Calculated properties

When tetragonal O4 Ta1 Ti1 in P-42$_{1}$m, no. 113 (-2.25% biaxial strain in the (001) plane) is calculated with HSE06, the maximum local spin moment is 0.867 μ_B.
We ran GGA-PBEsol on rhombohedral As2 Cl12 Cs4 Mn1 in R-3m, no. 166 (-1.5% uniaxial strain along [1-100]) and found that its maximum local spin moment is 4.189 μ_B, its ΔE vs. the undeformed cell is 0.535 meV/atom and its axial stress under uniaxial loading (tensile positive) is -0.411 GPa.
We ran PBE+U on Li2Y2Mn3O10 in I4/mmm and found that its maximum local spin moment is 3.050 μ_B.
When rhombohedral Fe2 Hf1 O6 Zn1 in R3, no. 146 (+0.75% shear strain between [0001] and [11-20]) is calculated with GGA-PBE (remark: doubtful: differences from other cells or methods may come from unequal k-meshes, smearings or other settings), the maximum local spin moment is 3.515 μ_B.
When Pd2CrO4 in Fd-3m is calculated with r²SCAN, the maximum local spin moment is 3.220 μ_B.
We ran GGA-PBEsol on monoclinic O4 Ru1 Ta1 in P2$_{1}$/c, no. 14 and found that its maximum local spin moment is 0.198 μ_B.
When FeP (Pnma) is measured, the ordered moment is 0.41 μB (MnP type, for Fe, double-helix order). When murashkoite (FeP) is calculated with GGA-PBE, the maximum local spin moment is 0.623 μ_B.
We ran PBEsol+U on CaMnF4 in I4/mcm and found that its maximum local spin moment is 4.734 μ_B.
We ran PBE+U on tetragonal Co1 Cu2 Ni9 O16 in P-4m2, no. 115 and found that its maximum local spin moment is 3.000 μ_B.
When monoclinic Bi5 Eu2 Pd4 in P2$_{1}$/m, no. 11 is calculated with PBE+U, the maximum local spin moment is 6.740 μ_B.
We ran PBE+U on monoclinic Ca1 Cr1 Nb1 O5 in C2/c, no. 15 and found that its maximum local spin moment is 2.850 μ_B.
We ran GGA-PBEsol on Heusler MnFe$_{2}$Si and found that its maximum local spin moment is 2.430 μ_B.